First-principles data

## tetragonal PbHf2SiO8 [I-42m, no. 121]
r2SCAN meta-GGA results
formation enthalpy: -2.8 eV/atom

## β-lithium orthotantalate
G0W0@r2SCAN (with r2SCAN's spin-orbit coupling added) results
calculated minimum direct band gap (G0W0+SOC): 7.24 eV
calculated energy difference between the lowest direct and fundamental quasiparticle gaps (G₀W₀ including spin–orbit coupling): 0.09 eV

## triclinic Ni8Cr2O11 [P-1, no. 2]
r2SCAN+U results
shear modulus: 103 GPa
elastic modulus: 263 GPa

## monoclinic YbAl2O4 [P21, no. 4]
HSE06 hybrid DFT results
formation enthalpy: -3.1 eV/atom

## monoclinic BaAg7FeV7F48 [Cm, no. 8]
r2SCAN meta-GGA results
remark: the magnetic order is undecided
largest site-resolved magnetic moment: 3.45 Bohr magnetons
magnetic polarization J: 0.05 T
energetic preference for ferromagnetism over the lowest-lying alternative ordering: 0.0 meV per magnetic atom

## triclinic Ge16IF31 [P1, no. 1]
r2SCAN+D4 results
V/N: 17 Å3/atom

## orthorhombic magnesium telluromolybdate [P21212, no. 18]
G0W0 with spin-orbit coupling results
calculated electronic band gap: 5.0 eV

## elpasolite Cs2KCrF6
r2SCAN+U results
shear modulus: 21 GPa
elastic modulus: 53 GPa

## monoclinic NaCu3Hf2O6 [C2/m, no. 12]
HSE06 hybrid DFT results
calculated electronic band gap: 3.7 eV

## tetragonal Ir2VO6 [P42/mnm, no. 136]
r2SCAN meta-GGA results
incompressibility: 283 GPa

## tau-manganese aluminum, (201) facet
r2SCAN meta-GGA results
WF: 4.3 eV

## triclinic RbAuSn15Te15 [P1, no. 1]
r2SCAN meta-GGA results
shear modulus: 15 GPa
elastic modulus: 37 GPa

## tetragonal Pt3AgSn6 [I4/mmm, no. 139], hydrogen interstitial
r2SCAN meta-GGA results
single-atom hydrogen binding energy in the host: -0.65 eV
V(host + one H atom) − V(host): 9.1 Å³
change in total magnetic moment of the cell on adding one H atom: 0.00 Bohr magnetons

## tetragonal Ag2BeSiTe4 [I-4, no. 82]
DD-r2SCANH with spin-orbit coupling results
calculated electronic band gap: 1.6 eV

## orthorhombic LaDyAl2O6 [Pmn21, no. 31]
r2SCAN meta-GGA results
remark: 4f levels left out
calculated electronic band gap: 5.2 eV

## tetragonal Sn2Nb2O7 [I-42d, no. 122], (110) facet
r2SCAN meta-GGA results
remark: perhaps lowered by a distortion
surface energy per unit area: 0.5 J/m²

## cubic HgCd7Te8 [F-43m, no. 216]
HSE06 hybrid DFT results
calculated electronic band gap: 1.3 eV

## triclinic MoP2S [P-1, no. 2], (101) facet
r2SCAN meta-GGA results
WF: 5.0 eV

## orthorhombic Li2MgBr4 [Fmmm, no. 69]
DD-r2SCANH with spin-orbit coupling results
bandgap difference (lowest direct − fundamental, DD-r2SCANH): 0.04 eV

## Cu21Mn3Si3O12(PO4)5 [P1]
r2SCAN meta-GGA results
V/N: 11 Å3/atom

## tetragonal iron distannide [I4/mcm, no. 140], (312) facet
r2SCAN meta-GGA results
WF: 4.2 eV

## orthorhombic tin diselenide [Fdd2, no. 43]
r2SCAN+rVV10 results
incompressibility: 16 GPa

## monoclinic V2Mo3O14 [P21/m, no. 11]
HSE06 hybrid DFT results
calculated electronic band gap: 2.3 eV

## orthorhombic NaNi2CoO4 [Cmmm, no. 65]
r2SCAN+U+rVV10 results
D_calc: 6.03 g/cm3
energy relative to competing phases: 4 meV per atom

## monoclinic Cu2Ta4O11 [C2/c, no. 15]
DD-RSH-CAM with spin-orbit coupling results
calculated electronic band gap: 3.4 eV

## monoclinic Sc6Hf4C8Bi [P21/m, no. 11], helium interstitial
r2SCAN meta-GGA results
single-atom helium binding energy in the host: -0.37 eV
V(host + one He atom) − V(host): 15.8 Å³
change in total magnetic moment of the cell on adding one He atom: 0.00 Bohr magnetons

## hexagonal ScHf13As14 [P63, no. 173]
r2SCAN meta-GGA results
V/N: 20 Å3/atom

## monoclinic Al4Mo2O9 [C2/m, no. 12]
r2SCAN+U results
largest site-resolved magnetic moment: 1.68 Bohr magnetons
magnetic polarization J: 0.00 T
energetic preference for ferromagnetism over the lowest-lying alternative ordering: -184 meV per magnetic atom

## tetragonal Ti4Au4C3 [P4/mmm, no. 123]
r2SCAN meta-GGA results
V/N: 14 Å3/atom

## CaN2 [I4/mmm], no spin
r2SCAN meta-GGA results
D_calc: 2.99 g/cm3
cohesive energy per atom: 4.50 eV/atom
density of states at the Fermi level: 0.416 per eV per atom

## cubic Sc3InN4 [Pm-3m, no. 221]
r2SCAN meta-GGA results
incompressibility: 206 GPa

## monoclinic Rh4GeSbAs2 [Pm, no. 6], (10-1) facet
r2SCAN+rVV10 results
surface energy per unit area: 1.5 J/m²